r2SCAN predicts that ordered Ba<sub>0.25</sub>Sr<sub>0.25</sub>Ca<sub>0.5</sub>In (R-3m, #166) has an absorption of a small sphere in water (400 to 700 nm) of 26 μm²/μm³ and an absorption of a small sphere in water (700 to 1350 nm) of 6.5 μm²/μm³.